| Compound | Symmetry | Method | Remark | Result |
|---|---|---|---|---|
| titanium tantalum germanide TiTaGe$_{2}$ | Amm2 | r2SCAN+rVV10 | doubtful: it includes the strain energy of another functional's geometry | formation energy -0.30 eV/atom |
| Ag$_{2}$B$_{2}$CY | I4/mmm | DFT-PBEsol | - | volume 13.3 Å³/atom |